Calculated properties

an O vacancy holding two H in amorphous In-Ga oxide (In:Ga = 1:2) (8 sampled sites that can trap electrons, Fermi level at the conduction band minimum) was studied in DD-PBE0 (remark: a learned potential made the glass; not checked against measurements), where its share of sites whose stable charge is 0 equals 62 % and its share of sites whose stable charge is +2 equals 38 %.